Simulation summary

| Compound | Symmetry | System | Functional | Calculated band gap energy at the crystal face [eV] |
|---|---|---|---|---|
| C5H10N7NaO2 | P-1 | (010) surface, ending in H (out of CH) over CN, H, half a plane of N, C, CH, H, N, H, C, C (out of CH) and H | r2SCAN+rVV10 | 5.34 |